Calculated properties

## Ge$_2$O$_6$Ti (No. 21)
HSE03 results
remark: doubtful: it includes the strain energy of another functional's geometry
mixing energy relative to TiO$_2$ and GeO$_2$ in the P6222 structure: -18.01 meV/atom